First-principles data

Q: What does PBEsol give for rhombohedral silver antimony sulfide (AgSbS2) (R3m, No. 160)?
A: The hole mass (harmonic mean over directions) is 0.272 m_e.

Q: What does PBEsol give for hexagonal cadmium sulfide (applied [0001]–[1-100] shear of +6.75%)?
A: The hole mass (harmonic mean over directions) is 0.319 m_e, the energy relative to the unstrained cell is 5.269 meV/atom and the shear stress is 1.013 GPa.
Experimentally, unstrained CdS (P63mc) has a hole mass of 0.8 m_e (300 K).

Task: estimate the PBE result for trigonal AlGaInP3 (P3m1, No. 156).
Answer: hole mass (harmonic mean over directions) 0.247 m_e

Task: estimate the LAK result for a sheet of AgInI2 (+1.6% uniaxial strain along a shortest lattice vector, other dimensions held) (remark: doubtful).
Answer: hole mass (harmonic mean over directions) 0.896 m_e